First-principles data

At the DFT (r2SCAN) level, an O atom (bonded to 3 Ga; 3.92 Å from the defect) at an O vacancy holding two H (charge 0; as two H on metals; the missing O was bonded to 2 In, 1 Ga and 1 Zn; nearest metals Ga at 1.7 Å, Zn at 2.0 Å, In at 2.2 Å, In at 2.6 Å and Zn at 3.3 Å) in a-InGaZnO₄ model prepared by cooling at 3 K/ps (remark: such values missed their lab check; a learned potential made the glass) shows a quadrupole coupling C_Q of ¹⁷O of 4.42 MHz and a field-gradient asymmetry η of 0.30.
According to HSE06 on r2SCAN geometries, an O atom (bonded to 3 Ga; 2.36 Å from the defect) at an O vacancy holding two H (charge +2; as one H on metal and a hydroxyl; the missing O was bonded to 2 In, 1 Ga and 1 Zn; nearest metals Zn at 2.0 Å, Ga at 2.1 Å, In at 2.5 Å, In at 2.9 Å and Ga at 3.2 Å) in amorphous In-Ga-Zn-O (In:Ga:Zn = 1:2:1) (remark: such values missed their lab check; a learned potential made the glass) has a quadrupole coupling C_Q of ¹⁷O of 5.71 MHz.
At the DFT (r2SCAN) level, an O atom (bonded to 3 In and 1 Zn; 3.05 Å from the defect) at an O vacancy holding two H (charge +2; as one H on metal and a hydroxyl; the missing O was bonded to 1 In and 3 Zn; nearest metals Zn at 2.0 Å, Zn at 2.3 Å, Zn at 2.4 Å, In at 2.4 Å and Zn at 3.2 Å) in amorphous In-Zn oxide (In:Zn = 1:3) (remark: such values missed their lab check; a learned potential made the glass) shows a quadrupole coupling C_Q of ¹⁷O of 2.87 MHz and a field-gradient asymmetry η of 0.33.
According to DFT (r2SCAN), an O atom (bonded to 3 In and 1 Zn; 3.87 Å from the defect) at an O vacancy holding two H (charge +2; as one H on metal and a hydroxyl; the missing O was bonded to 3 In and 1 Ga; nearest metals In at 2.2 Å, In at 2.2 Å, In at 2.3 Å, Ga at 2.4 Å and In at 3.1 Å) in amorphous In-Ga-Zn-O (In:Ga:Zn = 4:1:1) (remark: such values missed their lab check; a learned potential made the glass) has a quadrupole coupling C_Q of ¹⁷O of 1.50 MHz and a field-gradient asymmetry η of 0.64.
At the HSE06 on r2SCAN geometries level, an O atom (bonded to 1 In and 3 Ga; 3.56 Å from the defect) at interstitial H (charge +1; as a hydroxyl; nearest metals Ga at 2.4 Å, In at 2.7 Å, Ga at 3.0 Å, Ga at 3.0 Å and In at 3.1 Å) in a-InGaO (In:Ga = 1:1) (remark: such values missed their lab check; a learned potential made the glass) shows a quadrupole coupling C_Q of ¹⁷O of -3.01 MHz.
According to LAK on r2SCAN geometries, an O atom (bonded to 1 In and 3 Zn; 2.99 Å from the defect) at interstitial H (charge +1; as a hydroxyl; nearest metals Zn at 2.2 Å, Zn at 2.4 Å, Zn at 2.5 Å, Ga at 2.5 Å and In at 2.7 Å) in amorphous In-Ga-Zn-O (In:Ga:Zn = 1:1:2) (remark: such values missed their lab check; a learned potential made the glass; the sign means little, as η is near 1) has a quadrupole coupling C_Q of ¹⁷O of -1.73 MHz.
According to HSE06 on r2SCAN geometries, an O atom (neighbours In at 2.05 Å (which has 4 O), In at 2.07 Å (5 O), In at 2.11 Å (5 O); 2.75 Å from the defect) at an O vacancy (charge 0; the missing O was bonded to 3 In; nearest metals In at 1.9 Å, In at 2.5 Å, In at 2.5 Å, In at 3.1 Å and In at 3.3 Å) in amorphous In-Zn oxide (In:Zn = 5:1) (remark: such values missed their lab check; a learned potential made the glass; it may ionize in a larger cell) has a quadrupole coupling C_Q of ¹⁷O of 5.16 MHz and a field-gradient asymmetry η of 0.17.
At the HSE06 on r2SCAN geometries level, an O atom (bonded to 2 In and 2 Ga; to 1 In and 2 Ga without the defect; 3.65 Å from the defect) at interstitial H (charge -1; as H on metal; nearest metals Zn at 1.7 Å, Ga at 1.7 Å, Ga at 3.1 Å, Ga at 3.4 Å and Zn at 3.5 Å) in amorphous In-Ga-Zn-O (In:Ga:Zn = 2:2:1) (remark: such values missed their lab check; a learned potential made the glass; usually not the lowest form at this charge) shows a quadrupole coupling C_Q of ¹⁷O of -1.71 MHz.
At the HSE06 on r2SCAN geometries level, an O atom (bonded to 3 Zn; 1.79 Å from the defect) at interstitial H (charge -1; as a hydroxyl; nearest metals Ga at 2.4 Å, Zn at 2.5 Å, Zn at 2.5 Å, Zn at 2.6 Å and Zn at 3.0 Å) in amorphous Ga-Zn oxide (Ga:Zn = 1:5) (remark: such values missed their lab check; a learned potential made the glass; it may ionize in a larger cell; metals trap two of the electrons, and in HSE06 such forms are almost never as stable as charge +1; includes a lasting rearrangement of the glass) shows a quadrupole coupling C_Q of ¹⁷O of 3.65 MHz.
According to HSE06 on r2SCAN geometries, an O atom (bonded to 3 In; 2.70 Å from the defect) at interstitial H (charge -1; as H on metal; nearest metals In at 1.8 Å, In at 2.0 Å, In at 2.2 Å, In at 3.0 Å and In at 3.4 Å) in In₂O₃ with an amorphous structure (remark: such values missed their lab check; a learned potential made the glass; usually not the lowest form at this charge; includes a lasting rearrangement of the glass) has a quadrupole coupling C_Q of ¹⁷O of 4.78 MHz.
According to LAK on r2SCAN geometries, an O atom (bonded to 1 In and 2 Ga; 3.16 Å from the defect) at an O vacancy (charge 0; the missing O was bonded to 2 In and 2 Ga; nearest metals In at 2.0 Å, In at 2.0 Å, Ga at 2.1 Å, Ga at 2.5 Å and Ga at 3.1 Å) in a-InGaO (In:Ga = 1:5) (remark: such values missed their lab check; a learned potential made the glass) has a quadrupole coupling C_Q of ¹⁷O of 5.46 MHz.
According to LAK on r2SCAN geometries, an O atom (bonded to 2 In and 1 Ga; to 2 In and 2 Ga without the defect; 3.16 Å from the defect) at an O vacancy (charge 0; the missing O was bonded to 4 Ga; nearest metals Ga at 1.8 Å, Ga at 2.1 Å, Ga at 2.3 Å, Ga at 2.3 Å and Ga at 3.2 Å) in a-InGaO (In:Ga = 1:2) (remark: such values missed their lab check; a learned potential made the glass) has a quadrupole coupling C_Q of ¹⁷O of -1.85 MHz.
According to HSE06 on r2SCAN geometries, an O atom (bonded to 2 In and 1 Zn at 1.86 to 2.08 Å) in amorphous In-Ga-Zn-O (In:Ga:Zn = 5:1:6) (quenched, defect-free, sample ID 1) (remark: such values missed their lab check; a learned potential made the glass) has a quadrupole coupling C_Q of ¹⁷O of 3.44 MHz.
According to DFT (r2SCAN), an O atom (bonded to 3 In; 3.98 Å from the defect) at an O vacancy (charge +2; the missing O was bonded to 1 In, 1 Ga and 2 Zn; nearest metals Zn at 2.3 Å, Zn at 2.3 Å, Ga at 2.9 Å, Ga at 3.2 Å and In at 3.7 Å) in amorphous In-Ga-Zn-O (In:Ga:Zn = 4:2:3) (remark: such values missed their lab check; a learned potential made the glass; includes a lasting rearrangement of the glass) has a quadrupole coupling C_Q of ¹⁷O of 5.91 MHz and a field-gradient asymmetry η of 0.16.
According to DFT (r2SCAN), an O atom (bonded to 3 In and 1 Zn; 2.94 Å from the defect) at interstitial H (charge -1; as a hydroxyl; nearest metals In at 2.6 Å, Zn at 2.7 Å, In at 2.7 Å, In at 2.7 Å and In at 2.8 Å) in amorphous In-Ga-Zn-O (In:Ga:Zn = 2:1:2) (remark: such values missed their lab check; a learned potential made the glass; it may ionize in a larger cell; metals trap two of the electrons, and in HSE06 such forms are almost never as stable as charge +1; includes a lasting rearrangement of the glass) has a quadrupole coupling C_Q of ¹⁷O of 2.09 MHz and a field-gradient asymmetry η of 0.69.
According to LAK on r2SCAN geometries, an O atom (bonded to 2 In and 1 Ga at 1.91 to 2.15 Å) in a-InGaO (In:Ga = 3:1) (quenched, defect-free, sample ID 1) (remark: such values missed their lab check; a learned potential made the glass) has a quadrupole coupling C_Q of ¹⁷O of -3.96 MHz.
At the DFT (r2SCAN) level, an O atom (bonded to 2 In and 1 Ga at 1.83 to 2.24 Å) in amorphous In-Ga-Zn-O (In:Ga:Zn = 2:3:1) (quenched, defect-free, sample ID 1) (remark: such values missed their lab check; a learned potential made the glass) shows a quadrupole coupling C_Q of ¹⁷O of 4.51 MHz and a field-gradient asymmetry η of 0.60.
At the LAK on r2SCAN geometries level, an O atom (bonded to 1 In, 2 Ga and 1 Zn; 3.99 Å from the defect) at interstitial H (charge +1; as a hydroxyl; nearest metals Zn at 2.4 Å, In at 2.5 Å, In at 2.8 Å, Ga at 2.9 Å and Zn at 2.9 Å) in amorphous In-Ga-Zn oxide (In:Ga:Zn = 1:3:2) (remark: such values missed their lab check; a learned potential made the glass) shows a quadrupole coupling C_Q of ¹⁷O of -2.15 MHz.
At the LAK on r2SCAN geometries level, an O atom (neighbours In at 2.12 Å (which has 5 O), In at 2.18 Å (6 O), In at 2.26 Å (6 O); 2.78 Å from the defect) at interstitial H (charge -1; as H on metal; nearest metals In at 1.9 Å, In at 2.3 Å, In at 2.9 Å, Ga at 3.1 Å and Ga at 3.4 Å) in amorphous In-Ga-Zn-O (In:Ga:Zn = 10:1:1) (remark: such values missed their lab check; a learned potential made the glass; usually not the lowest form at this charge) shows a quadrupole coupling C_Q of ¹⁷O of 3.25 MHz and a field-gradient asymmetry η of 0.58.
According to DFT (r2SCAN), an O atom (bonded to 3 In; 3.38 Å from the defect) at interstitial H (charge +1; as a hydroxyl; nearest metals Ga at 2.4 Å, In at 2.6 Å, In at 2.6 Å, Zn at 2.7 Å and In at 2.8 Å) in amorphous In-Ga-Zn oxide (In:Ga:Zn = 3:1:2) (remark: such values missed their lab check; a learned potential made the glass) has a quadrupole coupling C_Q of ¹⁷O of 5.78 MHz and a field-gradient asymmetry η of 0.44.
According to LAK on r2SCAN geometries, an O atom (bonded to 4 In; 4.00 Å from the defect) at interstitial H (charge +1; as a hydroxyl; nearest metals In at 2.6 Å, In at 2.6 Å, In at 2.9 Å, In at 3.2 Å and Ga at 3.4 Å) in a-InGaO (In:Ga = 2:1) (remark: such values missed their lab check; a learned potential made the glass) has a quadrupole coupling C_Q of ¹⁷O of -3.25 MHz.
According to HSE06 on r2SCAN geometries, an O atom (bonded to 1 In, 1 Ga and 2 Zn; 2.81 Å from the defect) at interstitial H (charge -1; as a hydroxyl; nearest metals In at 2.6 Å, Zn at 2.6 Å, In at 2.6 Å, In at 2.6 Å and Zn at 2.7 Å) in amorphous In-Ga-Zn oxide (In:Ga:Zn = 2:1:1) (remark: such values missed their lab check; a learned potential made the glass; it may ionize in a larger cell; metals trap two of the electrons, and in HSE06 such forms are almost never as stable as charge +1) has a quadrupole coupling C_Q of ¹⁷O of 2.32 MHz.
According to HSE06 on r2SCAN geometries, an O atom (bonded to 4 Zn; 3.83 Å from the defect) at an O vacancy (charge +2; the missing O was bonded to 1 Ga and 2 Zn; nearest metals Zn at 1.9 Å, Ga at 2.4 Å, Zn at 2.5 Å, Ga at 2.8 Å and Zn at 3.6 Å) in amorphous In-Ga-Zn oxide (In:Ga:Zn = 1:3:6) (remark: such values missed their lab check; a learned potential made the glass; the sign means little, as η is near 1) has a quadrupole coupling C_Q of ¹⁷O of -2.44 MHz.
At the DFT (r2SCAN) level, an O atom (bonded to 1 Ga and 2 Zn; 3.43 Å from the defect) at an O vacancy (charge +2; the missing O was bonded to 2 Ga and 2 Zn; nearest metals Ga at 1.8 Å, Ga at 2.4 Å, Zn at 2.5 Å, Zn at 2.8 Å and Zn at 2.8 Å) in a-GaZnO (Ga:Zn = 1:1) (remark: such values missed their lab check; a learned potential made the glass; includes a lasting rearrangement of the glass) shows a quadrupole coupling C_Q of ¹⁷O of -4.52 MHz and a field-gradient asymmetry η of 0.70.
According to HSE06 on r2SCAN geometries, an O atom (bonded to 3 Ga at 1.86 to 1.94 Å) in a-GaZnO (Ga:Zn = 2:1) (quenched, defect-free, sample ID 2) (remark: such values missed their lab check; a learned potential made the glass) has a quadrupole coupling C_Q of ¹⁷O of 6.25 MHz.